Computed values

r²SCAN run on ordered BaGe0.5Si1.5O5 [P21] finished: mean atoms-in-molecules (AIM) basin volume for Ba = 25.4 Å^3, mean atoms-in-molecules (AIM) basin volume for Ge = 8.1 Å^3, mean atoms-in-molecules (AIM) basin volume for Si = 2.8 Å^3, mean atoms-in-molecules (AIM) basin volume for O = 17.8 Å^3
r²SCAN run on TiVRu2 [Fm-3m] finished: real part of the dielectric function at 633 nm = 28, imaginary part of the dielectric function at 633 nm = 41
r²SCAN+rVV10 shifted to the HSE06 gap run on C13H17N3O4 [P-1] finished: energy at which direct absorption first reaches 1 per micrometre = 3.28 eV, calculated absorption onset relative to the band gap = 0.04 eV, energy at which direct absorption first reaches 10 per micrometre = 5.20 eV, absorption coefficient at 589 nm from direct transitions = 0.00 per μm, η_max of an ideal 0.5 μm thick solar cell (direct transitions only) = 1.0 %
r²SCAN run on Zr5TiIn4 [P4/mmm] finished: mean Bader effective charge QB of Zr = 0.61 e, mean Bader effective charge QB of Ti = 0.40 e, mean Bader effective charge QB of In = -0.87 e
r²SCAN run on RbInSnF6 [P312] finished: average electron effective mass = 1.10 m_e
r²SCAN+rVV10 run on K3Sb2 [C2/c] finished: 3p-projected electron count per K site in the occupied bands = 6.0, band center ε_3p − EF of occupied K states = -14.81 eV, 5s-projected electron count per Sb site in the occupied bands = 1.7, band center ε_5s − EF of occupied Sb states = -8.46 eV, 5p-projected electron count per Sb site in the occupied bands = 4.1, band center ε_5p − EF of occupied Sb states = -1.49 eV
r²SCAN run on Sc3HfZr4 [Pmm2] finished: unscreened plasma frequency = 3.09 eV, root mean square (RMS) electron velocity on the Fermi surface = 2.79 ×10⁵ m/s, ρ0λ product = 15.4 ×10⁻¹⁶ Ω m², lowest free-carrier plasma energy = 2.38 eV, highest plasma frequency ωp in any direction = 3.82 eV, resistivity–mean free path product along the best axis = 10.8 ×10⁻¹⁶ Ω m²
r²SCAN run on Bi2PuO6 [Immm] finished: calculated energy band gap = 0.00 eV
r²SCAN run on WC-type zirconium monotelluride finished: mean Bader effective charge QB of Zr = 1.26 e, mean Bader effective charge QB of Te = -1.26 e
r²SCAN+rVV10 run on Pm2GeCl2 [R-3m] finished: electron effective mass in the ab plane = 0.22 m_e, electron effective mass me* along the c direction = 3.2 m_e
r²SCAN run on YHf3Zr2N6 [C2/m] finished: minimum hafnium–nitrogen bond distance d_min = 2.21 Å, minimum zirconium–nitrogen bond distance d_min = 2.32 Å, minimum yttrium–nitrogen bond distance d_min = 2.37 Å
r²SCAN run on Mg2CoIn [Cmcm] finished: minimum cobalt–indium bond distance d_min = 2.63 Å, minimum magnesium–cobalt bond distance d_min = 2.81 Å